First-principles data

We ran PBE on SmOCl (space group P4/nmm) and found that its crystal density is 6.13 g cm⁻³ and its signed distance to the hull of all other phases (positive above) is -130 meV atom⁻¹.
When hexagonal Ca5Ir9B2Sb2 (space group P-6m2) is calculated with r2SCAN, the crystal density is 11.82 g cm⁻³, the signed distance to the hull of all other phases (positive above) is 25 meV atom⁻¹, the atomisation energy per atom is 5.75 eV per atom and the electronic density of states at the Fermi level N(EF) is 0.40 per eV per atom.
When K2AgAu (space group Fm-3m) is calculated with r2SCAN+rVV10, the crystal density is 5.30 g cm⁻³, the signed distance to the hull of all other phases (positive above) is 125 meV atom⁻¹, the atomisation energy per atom is 2.23 eV per atom and the electronic density of states at the Fermi level N(EF) is 0.09 per eV per atom.
When monoclinic KMnS2 (space group C2/c) is calculated with r2SCAN+rVV10, the crystal density is 2.56 g cm⁻³, the signed distance to the hull of all other phases (positive above) is 53 meV atom⁻¹ and the atomisation energy per atom is 3.76 eV per atom.